{"compound": "CoAl", "space_group": "Pm-3m", "system": "randomly placed interstitial C atoms, 11.8 per 100 lattice sites, begun with parallel moments", "method": "PBEsol", "remark": "a cell changed shape, which a film might not allow; not fully relaxed", "N(EF) [states/(eV atom)]": 0.53}
{"compound": "cubic Al3Sc", "space_group": "No. 221", "system": "randomly placed Cu atoms on Al sites, 4% of Al sites, equivalent to 2.9 per 100 total lattice sites", "method": "r2SCAN on PBEsol geometries", "N(EF) [states/(eV atom)]": 0.30}
{"compound": "cubic Cu", "space_group": "No. 225", "system": "free-standing 1.07 nm thick (100) film, 6-atomic-layer slab, ordered Cl adsorption on the top side at a coverage of 7.8 × 10¹⁴ atoms/cm²", "method": "RPBE on rescaled r2SCAN geometries", "electronic density of states D(EF) per atom of the conducting material [states/(eV atom)]": 0.284}
{"compound": "cubic ScAl", "space_group": "No. 221", "system": "free-standing 2.39 nm thick (110) film, 10-atomic-layer-thick film", "method": "PBEsol on rescaled r2SCAN geometries", "N(EF) [states/(eV atom)]": 0.459}